Computed values

[r2SCAN+rVV10] Chevrel-phase AgMo6S8: total magnetic moment per atom = 0.00 μB/atom